compound & symmetry & case & functional & result \\
\hline
hexagonal NbReS$_{2}$Te$_{2}$ & P$\bar{6}$m2 & - & r2SCAN+D3(BJ) & DOS near E$_{F}$ (about ±0.2 eV) 0.934 states/eV per atom \\
trigonal TaVCN & P3m1 & biaxially strained by +3% in the (10$\bar{1}$0) plane & GGA-PBE & DOS near E$_{F}$ (about ±0.2 eV) 0.742 states/eV per atom; mean Fermi velocity ⟨v$_{F}$⟩ 2.609 10⁵ m/s; strain energy E$_{s}$ 37.64 meV per atom; mean in-plane stress (negative in compression) 18.36 GPa \\
orthorhombic FeNiB & Fmmm & - & SCAN & DOS near E$_{F}$ (about ±0.2 eV) 0.549 states/eV per atom; near-E$_{F}$ spin polarization -46.41 %; maximum spin magnetic moment on a single atom 2.405 Bohr magnetons \\
CoPdSi2 & P21 & +3% uniaxial strain along [010], other dimensions held & GGA-PBE & DOS near E$_{F}$ (about ±0.2 eV) 0.440 states/eV per atom \\